* InTe, two-dimensional (2D) nanosheet: LDA (VWN) calculated minimum direct band gap 1.624 eV
* GaS, two-dimensional (2D) nanosheet, uniaxially strained in-plane by +1%, normal to a shortest lattice vector: PBE+D3(BJ) conduction band minimum below the vacuum level 3.7 eV